Crystal  Symmetry  Functional  Bulk elastic modulus [GPa]
Pd₄Te₇Se  R3, #146  MACE-MPA-0 (machine-learned potential)  57
ZnCdO₂  P4/mmm, #123  optB88-vdW  156